Calculated properties

SevenNet-l3i5 (machine-learned potential) run on rhombohedral Ge3SiO8 (No. 148), +2.4% biaxial strain in the (0001) plane finished: volume = 8.9 Å³/atom
PBEsol run on cubic PbHf3O4H6 (No. 225), at 12 GPa (remark: doubtful) finished: lattice constant a = 10.29 Å